DFT results

According to r²SCAN, V$_{3}$Rh$_{2}$Pt (space group Imma, #74) has a V 3d projected DOS at the Fermi level (states/eV per V atom) of 1.12, a Rh 4d projected DOS at the Fermi level (states/eV per Rh atom) of 0.32 and a Pt 5d projected DOS at the Fermi level (states/eV per Pt atom) of 0.21.

At the r²SCAN level, V2Ru5Rh (space group I4/mmm) shows a V 3d projected DOS at the Fermi level (states/eV per V atom) of 0.88, a Ru 4d projected DOS at the Fermi level (states/eV per Ru atom) of 0.97 and a Rh 4d projected DOS at the Fermi level (states/eV per Rh atom) of 0.58.

According to r²SCAN, Cu$_{2}$Au$_{4}$GaSb (space group R$\bar{3}$m, #166) has a Cu 3d projected DOS at the Fermi level (states/eV per Cu atom) of 0.11, an Au 5d projected DOS at the Fermi level (states/eV per Au atom) of 0.087, a Ga 4s projected DOS at the Fermi level (states/eV per Ga atom) of 0.13, a Ga 4p projected DOS at the Fermi level (states/eV per Ga atom) of 0.30, a Sb 5s projected DOS at the Fermi level (states/eV per Sb atom) of 0.027 and a Sb 5p projected DOS at the Fermi level (states/eV per Sb atom) of 0.49.

According to r²SCAN, Nb14MoPt (space group P4/mmm) has a Nb 4d projected DOS at the Fermi level (states/eV per Nb atom) of 0.77, a Mo 4d projected DOS at the Fermi level (states/eV per Mo atom) of 0.69 and a Pt 5d projected DOS at the Fermi level (states/eV per Pt atom) of 0.18.

According to r²SCAN, ScMg6Zn6 (space group Immm) has a Sc 3d projected DOS at the Fermi level (states/eV per Sc atom) of 0.92 and a Zn 3d projected DOS at the Fermi level (states/eV per Zn atom) of 0.005.

At the r2SCAN+U level, Sr$_{3}$Cr$_{2}$O$_{6}$ (space group I4/mmm, #139) shows a Sr 4d projected DOS at the Fermi level (states/eV per Sr atom) of 0.006, a Cr 3d projected DOS at the Fermi level (states/eV per Cr atom) of 0.053 and an O 2p projected DOS at the Fermi level (states/eV per O atom) of 0.011.

At the r²SCAN level, ScPt$_{2}$Al$_{2}$ (space group P2$_{1}$/m, #11) shows a Sc 3d projected DOS at the Fermi level (states/eV per Sc atom) of 0.47, a Pt 5d projected DOS at the Fermi level (states/eV per Pt atom) of 0.13 and an Al 3p projected DOS at the Fermi level (states/eV per Al atom) of 0.22.

At the r²SCAN level, CaNiPtSi$_{2}$ (space group I$\bar{4}$m2, #119) shows a Ca 3d projected DOS at the Fermi level (states/eV per Ca atom) of 0.35, a Ni 3d projected DOS at the Fermi level (states/eV per Ni atom) of 0.79, a Pt 5d projected DOS at the Fermi level (states/eV per Pt atom) of 0.44 and a Si 3p projected DOS at the Fermi level (states/eV per Si atom) of 0.40.

According to r2SCAN+rVV10, ordered La$_{3}$GeSe$_{0.5}$S$_{1.5}$ (space group C2/m, #12) has a La 5d projected DOS at the Fermi level (states/eV per La atom) of 0.49, a La 4f projected DOS at the Fermi level (states/eV per La atom) of 0.081, a Ge 4s projected DOS at the Fermi level (states/eV per Ge atom) of 0.001, a Ge 4p projected DOS at the Fermi level (states/eV per Ge atom) of 0.16, a Se 4p projected DOS at the Fermi level (states/eV per Se atom) of 0.050 and a S 3p projected DOS at the Fermi level (states/eV per S atom) of 0.047.

At the r²SCAN level, L21 Co$_{2}$CrSi shows a Co 3d projected DOS at the Fermi level (states/eV per Co atom) of 0.26, a Cr 3d projected DOS at the Fermi level (states/eV per Cr atom) of 1.28 and a Si 3p projected DOS at the Fermi level (states/eV per Si atom) of 0.13.

At the r²SCAN level, V$_{3}$Fe$_{3}$C (space group Fd$\bar{3}$m, #227) shows a V 3d projected DOS at the Fermi level (states/eV per V atom) of 1.05, a Fe 3d projected DOS at the Fermi level (states/eV per Fe atom) of 0.50 and a C 2p projected DOS at the Fermi level (states/eV per C atom) of 0.059.

According to r²SCAN, Ba$_{3}$InSi (space group C2/m, #12) has a Ba 5d projected DOS at the Fermi level (states/eV per Ba atom) of 0.43, an In 5s projected DOS at the Fermi level (states/eV per In atom) of 0.028, an In 5p projected DOS at the Fermi level (states/eV per In atom) of 0.80 and a Si 3p projected DOS at the Fermi level (states/eV per Si atom) of 0.21.

According to r2SCAN+rVV10, Y$_{2}$ZnTe (space group Cmcm, #63) has an Y 4d projected DOS at the Fermi level (states/eV per Y atom) of 1.02, a Zn 3d projected DOS at the Fermi level (states/eV per Zn atom) of 0.017, a Te 5s projected DOS at the Fermi level (states/eV per Te atom) of 0.007 and a Te 5p projected DOS at the Fermi level (states/eV per Te atom) of 0.081.

At the r²SCAN level, CsPt$_{4}$O$_{8}$ (space group R$\bar{3}$m, #166) shows a Pt 5d projected DOS at the Fermi level (states/eV per Pt atom) of 0.89 and an O 2p projected DOS at the Fermi level (states/eV per O atom) of 0.34.

At the r²SCAN level, Sc$_{4}$GeSeS$_{2}$ (space group P2/m, #10) shows a Sc 3d projected DOS at the Fermi level (states/eV per Sc atom) of 0.61, a Ge 4s projected DOS at the Fermi level (states/eV per Ge atom) of 0.003, a Ge 4p projected DOS at the Fermi level (states/eV per Ge atom) of 0.11, a Se 4p projected DOS at the Fermi level (states/eV per Se atom) of 0.065 and a S 3p projected DOS at the Fermi level (states/eV per S atom) of 0.049.

According to r²SCAN, Rh$_{2}$CrSn (space group I4/mmm, #139) has a Rh 4d projected DOS at the Fermi level (states/eV per Rh atom) of 0.51, a Cr 3d projected DOS at the Fermi level (states/eV per Cr atom) of 0.90, a Sn 5s projected DOS at the Fermi level (states/eV per Sn atom) of 0.005 and a Sn 5p projected DOS at the Fermi level (states/eV per Sn atom) of 0.11.

According to r²SCAN, Nb2PdSi2 (space group C2/m) has a Nb 4d projected DOS at the Fermi level (states/eV per Nb atom) of 0.39, a Pd 4d projected DOS at the Fermi level (states/eV per Pd atom) of 0.082 and a Si 3p projected DOS at the Fermi level (states/eV per Si atom) of 0.048.

At the r²SCAN level, Sc$_{6}$C$_{2}$S (space group P$\bar{3}$1m, #162) shows a Sc 3d projected DOS at the Fermi level (states/eV per Sc atom) of 0.92, a C 2p projected DOS at the Fermi level (states/eV per C atom) of 0.098 and a S 3p projected DOS at the Fermi level (states/eV per S atom) of 0.015.

According to r²SCAN, Mn3FeIr12 (space group P4/mmm) has a Mn 3d projected DOS at the Fermi level (states/eV per Mn atom) of 0.55, a Fe 3d projected DOS at the Fermi level (states/eV per Fe atom) of 0.43 and an Ir 5d projected DOS at the Fermi level (states/eV per Ir atom) of 0.92.

At the r²SCAN level, Rh$_{2}$ZnGa (space group P4/mmm, #123) shows a Rh 4d projected DOS at the Fermi level (states/eV per Rh atom) of 0.41, a Zn 3d projected DOS at the Fermi level (states/eV per Zn atom) of 0.014, a Ga 4s projected DOS at the Fermi level (states/eV per Ga atom) of 0.025 and a Ga 4p projected DOS at the Fermi level (states/eV per Ga atom) of 0.12.

According to r²SCAN, Sc$_{3}$Ni$_{5}$Ga$_{6}$ (space group Pmmn, #59) has a Sc 3d projected DOS at the Fermi level (states/eV per Sc atom) of 0.70, a Ni 3d projected DOS at the Fermi level (states/eV per Ni atom) of 0.49, a Ga 4s projected DOS at the Fermi level (states/eV per Ga atom) of 0.036 and a Ga 4p projected DOS at the Fermi level (states/eV per Ga atom) of 0.38.

According to r²SCAN, Ti6C2O2N (space group C2/m) has a Ti 3d projected DOS at the Fermi level (states/eV per Ti atom) of 0.77, a C 2p projected DOS at the Fermi level (states/eV per C atom) of 0.069, an O 2p projected DOS at the Fermi level (states/eV per O atom) of 0.069 and a N 2p projected DOS at the Fermi level (states/eV per N atom) of 0.078.

According to r²SCAN, HfAuAl (space group P$\bar{6}$2m, #189) has a Hf 5d projected DOS at the Fermi level (states/eV per Hf atom) of 0.53, an Au 5d projected DOS at the Fermi level (states/eV per Au atom) of 0.090 and an Al 3p projected DOS at the Fermi level (states/eV per Al atom) of 0.11.

According to r²SCAN, Ti$_{5}$NiSn$_{2}$ (space group Pm, #6) has a Ti 3d projected DOS at the Fermi level (states/eV per Ti atom) of 0.60, a Ni 3d projected DOS at the Fermi level (states/eV per Ni atom) of 0.41, a Sn 5s projected DOS at the Fermi level (states/eV per Sn atom) of 0.008 and a Sn 5p projected DOS at the Fermi level (states/eV per Sn atom) of 0.11.

At the r²SCAN level, V$_{2}$Se (space group C2/m, #12) shows a V 3d projected DOS at the Fermi level (states/eV per V atom) of 0.67 and a Se 4p projected DOS at the Fermi level (states/eV per Se atom) of 0.10.

According to r²SCAN, Y3GaSn2 (space group Pnma) has an Y 4d projected DOS at the Fermi level (states/eV per Y atom) of 0.89, a Ga 4s projected DOS at the Fermi level (states/eV per Ga atom) of 0.037, a Ga 4p projected DOS at the Fermi level (states/eV per Ga atom) of 0.19, a Sn 5s projected DOS at the Fermi level (states/eV per Sn atom) of 0.010 and a Sn 5p projected DOS at the Fermi level (states/eV per Sn atom) of 0.11.

According to r2SCAN+rVV10, InMnSr₂Te₅ (space group Cmc2₁) has a Sr 4d projected DOS at the Fermi level (states/eV per Sr atom) of 0.030, a Mn 3d projected DOS at the Fermi level (states/eV per Mn atom) of 0.16, an In 5s projected DOS at the Fermi level (states/eV per In atom) of 0.003, an In 5p projected DOS at the Fermi level (states/eV per In atom) of 0.016, a Te 5s projected DOS at the Fermi level (states/eV per Te atom) of 0.004 and a Te 5p projected DOS at the Fermi level (states/eV per Te atom) of 0.26.

According to r²SCAN, NiRh$_{2}$Se$_{2}$ (space group Ibam, #72) has a Ni 3d projected DOS at the Fermi level (states/eV per Ni atom) of 0.38, a Rh 4d projected DOS at the Fermi level (states/eV per Rh atom) of 0.52 and a Se 4p projected DOS at the Fermi level (states/eV per Se atom) of 0.18.

According to r²SCAN, Sc2Pt6B (space group R-3m) has a Sc 3d projected DOS at the Fermi level (states/eV per Sc atom) of 0.23, a Pt 5d projected DOS at the Fermi level (states/eV per Pt atom) of 0.24 and a B 2p projected DOS at the Fermi level (states/eV per B atom) of 0.27.

According to r²SCAN, La3Cu2Sn4 (space group C2/m) has a La 5d projected DOS at the Fermi level (states/eV per La atom) of 0.58, a La 4f projected DOS at the Fermi level (states/eV per La atom) of 0.062, a Cu 3d projected DOS at the Fermi level (states/eV per Cu atom) of 0.075, a Sn 5s projected DOS at the Fermi level (states/eV per Sn atom) of 0.015 and a Sn 5p projected DOS at the Fermi level (states/eV per Sn atom) of 0.22.

According to r²SCAN, ordered PdSn$_{0.25}$Si$_{0.75}$ (space group Pm, #6) has a Pd 4d projected DOS at the Fermi level (states/eV per Pd atom) of 0.16, a Sn 5s projected DOS at the Fermi level (states/eV per Sn atom) of 0.062, a Sn 5p projected DOS at the Fermi level (states/eV per Sn atom) of 0.25 and a Si 3p projected DOS at the Fermi level (states/eV per Si atom) of 0.26.

According to r²SCAN, Lu$_{2}$RuRh (space group Fm$\bar{3}$m, #225) has a Lu 5d projected DOS at the Fermi level (states/eV per Lu atom) of 0.33, a Lu 4f projected DOS at the Fermi level (states/eV per Lu atom) of 0.004, a Ru 4d projected DOS at the Fermi level (states/eV per Ru atom) of 0.44 and a Rh 4d projected DOS at the Fermi level (states/eV per Rh atom) of 0.25.